a-InGaZnO$_4$, In atom (with a share of the trapped electrons; neighbours O at 2.20, 2.20, 2.21 and 2.29 Å; nearest metal Zn at 2.64 Å; 1.67 Å from the defect) at an O vacancy (charge 0; the missing O was bonded to 1 In, 1 Ga and 2 Zn; nearest metals In at 1.7 Å, Zn at 1.9 Å, Zn at 2.1 Å, Ga at 2.6 Å and In at 3.3 Å)
functional: LAK ΔSCF on r²SCAN geometries
remark: not checked against measurements; a learned potential made the glass
In 3d binding energy relative to the average for indium in the defect-free film: -0.65 eV